Calculated properties

crystal, case, functional, remark, isotropic ³³S hyperfine coupling a [MHz], axial ³³S hyperfine coupling b (A∥ = a + 2b) [MHz]
diamond cubic silicon, "platinum–sulfur complex (PtSi–SSi), charge -1, spin 1/2, about Cs symmetry, nucleus: S with 2 Si at 2.20 Å and 1 Pt at 2.40 Å, part of the defect, 2.4 Å from the atom with the most spin", PBEsol on HSE06 geometries, this charge is never the stable one; the isotropic part lacks core polarization, -3.62, -0.53